First-principles data

r²SCAN+D3 gives (C2H5ON)(As4O6) (P-1) (species: CO2, start: crystal) (remark: the crystal is unstable) a mean ΔE for complete CO2 loss of -0.20 eV per molecule.